First-principles data

Crystal; experiment; Theory; Electronic density of states near the Fermi level (within about 0.4 eV) [states/eV per atom]; Largest local spin magnetic moment μ_spin [μ_B]
L12 MnPt3; ordered moment 3.6 μB (Cu3Au type, for Mn, 77 K, neutron diffraction and magnetization); GGA-PBEsol; 0.861; 3.778